{"formula": "NbMo₂Si₆", "sg": "C222", "case": "-1% biaxial strain parallel to (001)", "xc": "r2SCAN meta-GGA", "wavenumber of the lowest-lying optical phonon at the Brillouin zone centre (negative if imaginary) [1/cm]": 183.1}
{"formula": "ordered PbS₀.₂₅Se₀.₅Te₀.₂₅", "sg": "R3m", "xc": "DFT-LDA", "wavenumber of the lowest-lying optical phonon at the Brillouin zone centre (negative if imaginary) [1/cm]": 32.17}
{"formula": "ordered Zn₀.₂Cd₀.₈S₀.₂Se₀.₈", "sg": "Imm2", "case": "shear strain of +3% between the [100] and [010] directions", "xc": "Stillinger-Weber (force field)", "wavenumber of the lowest-lying optical phonon at the Brillouin zone centre (negative if imaginary) [1/cm]": 56.19}
{"formula": "MgAg₂SiTe₄", "sg": "I4̄2m", "case": "-2% biaxial strain parallel to (100)", "xc": "DFT (PBEsol)", "wavenumber of the lowest-lying optical phonon at the Brillouin zone centre (negative if imaginary) [1/cm]": 22.26}
{"formula": "CsMnSe₂", "sg": "I4̄m2", "xc": "HSE06 hybrid DFT", "wavenumber of the lowest-lying optical phonon at the Brillouin zone centre (negative if imaginary) [1/cm]": 58.60}
{"formula": "Ti₂WC₂", "sg": "R3m", "xc": "HSE06 hybrid DFT", "wavenumber of the lowest-lying optical phonon at the Brillouin zone centre (negative if imaginary) [1/cm]": 134.5}
{"formula": "In2SbBi", "sg": "I-42d", "xc": "MACE-MPA-0 (machine-learned potential)", "wavenumber of the lowest-lying optical phonon at the Brillouin zone centre (negative if imaginary) [1/cm]": 35.03}
{"formula": "CaPd₂Sn", "sg": "R3̄m", "case": "ε = +4.5% along [11̄00], all other strain components zero", "xc": "r2SCAN meta-GGA", "wavenumber of the lowest-lying optical phonon at the Brillouin zone centre (negative if imaginary) [1/cm]": 72.12}
{"formula": "Al₂B₅N₆P", "sg": "R3m", "case": "+3% biaxial strain parallel to (0001)", "xc": "r2SCAN meta-GGA", "wavenumber of the lowest-lying optical phonon at the Brillouin zone centre (negative if imaginary) [1/cm]": 117.0}
{"formula": "ordered ZnS₀.₄Se₀.₂Te₀.₄", "sg": "Cm", "xc": "Stillinger-Weber (force field)", "wavenumber of the lowest-lying optical phonon at the Brillouin zone centre (negative if imaginary) [1/cm]": 74.98}
{"formula": "Sc₂SnGeO₇", "sg": "Cm", "xc": "DFT (PBEsol)", "wavenumber of the lowest-lying optical phonon at the Brillouin zone centre (negative if imaginary) [1/cm]": 39.84, "average high-frequency dielectric constant": 3.973, "n_avg (long-wavelength limit, mean over directions)": 1.993}
{"formula": "Mo₂Ru₃Ni", "sg": "P3m1", "case": "shear strain of +0.75% between the [112̄0] and [11̄00] directions", "xc": "DFT (PBEsol)", "wavenumber of the lowest-lying optical phonon at the Brillouin zone centre (negative if imaginary) [1/cm]": 66.81}
{"formula": "B19 TiPd", "xc": "r2SCAN meta-GGA", "wavenumber of the lowest-lying optical phonon at the Brillouin zone centre (negative if imaginary) [1/cm]": 78.43}
{"formula": "K2CsNbO4", "sg": "I-4", "xc": "MACE-MPA-0 (machine-learned potential)", "wavenumber of the lowest-lying optical phonon at the Brillouin zone centre (negative if imaginary) [1/cm]": 50.97}
{"formula": "BaHBrCl", "sg": "Pm", "case": "at 4 GPa", "xc": "HISS+SOC", "wavenumber of the lowest-lying optical phonon at the Brillouin zone centre (negative if imaginary) [1/cm]": 53.16}
{"formula": "Na₂CuAs", "sg": "Cmcm", "case": "uniaxial strain ∥ [001]: -1%", "xc": "SevenNet-l3i5 (machine-learned potential)", "wavenumber of the lowest-lying optical phonon at the Brillouin zone centre (negative if imaginary) [1/cm]": 83.94}
{"formula": "Ti₂C", "sg": "P3̄m1", "xc": "r2SCAN meta-GGA", "wavenumber of the lowest-lying optical phonon at the Brillouin zone centre (negative if imaginary) [1/cm]": 253.2}
{"formula": "CrRh", "sg": "Pmma", "xc": "SevenNet-l3i5 (machine-learned potential)", "wavenumber of the lowest-lying optical phonon at the Brillouin zone centre (negative if imaginary) [1/cm]": 79.63}
{"formula": "Li4SrSb2", "sg": "R-3m", "xc": "rev-vdW-DF2", "wavenumber of the lowest-lying optical phonon at the Brillouin zone centre (negative if imaginary) [1/cm]": 65.18}
{"formula": "SrTe", "sg": "P63/mmc", "case": "at 3 GPa", "xc": "HSE06 hybrid DFT", "wavenumber of the lowest-lying optical phonon at the Brillouin zone centre (negative if imaginary) [1/cm]": 88.97}
{"formula": "YHfIr₂Al", "sg": "I4̄m2", "case": "in the YTiIr₂Al lattice", "xc": "DFT (PBEsol)", "wavenumber of the lowest-lying optical phonon at the Brillouin zone centre (negative if imaginary) [1/cm]": 100.5}
{"formula": "ordered K₁.₅Li₁.₅P", "sg": "R3̄m", "xc": "r²SCAN+D4", "wavenumber of the lowest-lying optical phonon at the Brillouin zone centre (negative if imaginary) [1/cm]": 68.18, "average high-frequency dielectric constant": 5.018, "n_avg (long-wavelength limit, mean over directions)": 2.240}
{"formula": "Sr₂CaAu₃Si₆", "sg": "C2/m", "xc": "HISS", "wavenumber of the lowest-lying optical phonon at the Brillouin zone centre (negative if imaginary) [1/cm]": 55.65}
{"formula": "CsBeAs", "sg": "P4/nmm", "xc": "DFT (PBEsol)", "wavenumber of the lowest-lying optical phonon at the Brillouin zone centre (negative if imaginary) [1/cm]": 53.36}
{"formula": "Pt₇Ni₂", "sg": "P3̄1m", "case": "external pressure of 5 GPa", "xc": "DFT (PBEsol)", "wavenumber of the lowest-lying optical phonon at the Brillouin zone centre (negative if imaginary) [1/cm]": 69.92}
{"formula": "δ′-NbN", "sg": "P63/mmc", "xc": "PET-OMat-S (machine-learned potential)", "wavenumber of the lowest-lying optical phonon at the Brillouin zone centre (negative if imaginary) [1/cm]": 183.2}
{"formula": "PtAlSn", "sg": "F4̄3m", "xc": "HSE06 hybrid DFT", "wavenumber of the lowest-lying optical phonon at the Brillouin zone centre (negative if imaginary) [1/cm]": 167.0}
{"formula": "In₄AlP₄Bi", "sg": "Imm2", "xc": "r2SCAN meta-GGA", "wavenumber of the lowest-lying optical phonon at the Brillouin zone centre (negative if imaginary) [1/cm]": 23.95}
{"formula": "CaMgAu₂", "sg": "P4/mmm", "xc": "HISS", "wavenumber of the lowest-lying optical phonon at the Brillouin zone centre (negative if imaginary) [1/cm]": 59.14}
{"formula": "ordered In₀.₂₅Ga₀.₇₅P₀.₇₅Sb₀.₂₅", "sg": "Pm", "case": "shear strain of +2.25% between the [010] and [100] directions", "xc": "r2SCAN meta-GGA", "wavenumber of the lowest-lying optical phonon at the Brillouin zone centre (negative if imaginary) [1/cm]": 49.45}
{"formula": "Zr6Ti4ZnAg", "sg": "I4/mmm", "xc": "r2SCAN meta-GGA", "wavenumber of the lowest-lying optical phonon at the Brillouin zone centre (negative if imaginary) [1/cm]": 75.66}
{"formula": "YRuIr", "sg": "Imma", "case": "-3% biaxial strain parallel to (001)", "xc": "DFT (PBEsol)", "wavenumber of the lowest-lying optical phonon at the Brillouin zone centre (negative if imaginary) [1/cm]": 72.62}